a-HfO2 (6.7 OH/nm²), Cl atom (bonded to Hf of the surface) of reacted SiMe2Cl2 (split into C2H6ClSi (on O) and Cl (on Hf)), at a coverage of 0.84/nm² by r²SCAN ΔSCF on r²SCAN+rVV10 geometries (remark: not checked against measurements; one small patch, and a learned potential made the glass; other products may be lower) → core-level Cl 2p3/2 binding-energy shift (relative to Cl bonded to Si in gaseous SiMe2Cl2) -3.01 eV, initial-state part of the Cl 2p3/2 shift (relative to Cl bonded to Si in gaseous SiMe2Cl2) -1.66 eV, final-state (screening) part of the Cl 2p3/2 shift (relative to Cl bonded to Si in gaseous SiMe2Cl2) -1.35 eV